{"formula": "Co4Pt3Mn2", "sg": "C2/m", "case": "-2.4% (001) biaxial strain", "xc": "DFT (PBEsol)", "magnetic moment [Bohr magnetons per atom]": 1.36}
{"formula": "LuAlB2O6", "sg": "R-3", "case": "+1.6% (0001) biaxial strain", "xc": "HSE06+BSE", "remark": "doubtful", "exciton binding energy (lowest direct state) [eV]": 2.349, "optical gap (lowest bright exciton) [eV]": 5.581, "onset energy of strong light absorption (abs. coeff. 10/μm) [eV]": 6.135, "power reflection coefficient at 589 nm [%]": 9.316, "index of refraction n for 589 nm light": 1.879}
{"formula": "Li4CrFe3O8", "sg": "P2/m", "case": "-0.8% (001) biaxial strain", "xc": "DFT (PBEsol)", "remark": "doubtful", "strain energy Es [meV/atom]": 1.432, "avg. in-plane stress (+ = tension) [GPa]": -3.091}
{"formula": "C2As2F12N2Te4", "sg": "P21/c", "case": "at 3 GPa", "xc": "HSE06+D3(BJ)", "remark": "doubtful", "hole effective mass (harmonic mean over directions) [mₑ]": 2.337}
{"formula": "CrWB8", "sg": "Pmn21", "case": "8 GPa", "xc": "SG4", "electronic density of states near the Fermi level (within about 0.4 eV) [states/eV per atom]": 0.115}
{"formula": "MoSn2S2Se4", "sg": "P3m1", "case": "6 GPa", "xc": "DFT (r2SCAN)", "power reflection coefficient at 589 nm [%]": 30.41, "index of refraction n for 589 nm light": 3.295, "optical constant k at λ = 589 nm": 0.702, "index of refraction n for 193 nm light": 2.117, "optical constant k at λ = 193 nm": 2.409}
{"formula": "2H-WTe2", "case": "+1.5% uniaxial strain parallel to [11-20]", "xc": "MN12-SX", "calculated Eg^dir [eV]": 1.281, "median energy of optical excitations [eV]": 3.933}
{"formula": "Mg2NiAl", "sg": "P63/mmc", "case": "+0.75% uniaxial strain parallel to [1-100]", "xc": "EAM (force field)", "atomic volume [Å³/atom]": 19.1}